1. Ni6BiSb in Cmmm: DFT-PBEsol lowest zone-center optical phonon frequency (negative if imaginary) 66.25 1/cm
2. CoPdAgIn intermetallic in Pmmm, +3% shear strain between [001] and [010]: CHGNet 0.3.0 (machine-learned potential) (remark: doubtful: it relaxed to a cell whose proportions differ from the given one's by over 8%) lowest zone-center optical phonon frequency (negative if imaginary) 90.82 1/cm
3. Al$_{2}$B$_{6}$N$_{5}$P$_{3}$ in P3m1: GFN1-xTB (tight binding) (remark: without LO-TO splitting) maximum zone-center phonon frequency (no LO-TO splitting) 1017 1/cm
4. Si$_{3}$Ge$_{2}$Sn in I$\bar{4}$m2: GFN1-xTB (tight binding) lowest zone-center optical phonon frequency (negative if imaginary) 50.86 1/cm
5. ordered OsSi$_{0.75}$Ge$_{0.25}$ in R3: PET-OMAD-S (machine-learned potential) lowest zone-center optical phonon frequency (negative if imaginary) 106.2 1/cm
6. hexagonal InGaO3 in P63/mmc, at 3 GPa: DFT (r2SCAN) lowest zone-center optical phonon frequency (negative if imaginary) 87.57 1/cm
7. BiScKCsTe$_{4}$ in P2/m: LMBJ computed band gap 1.79 eV
8. CdAsP in I2$_{1}$2$_{1}$2$_{1}$: DFT-PBEsol volume 23.0 Å3/atom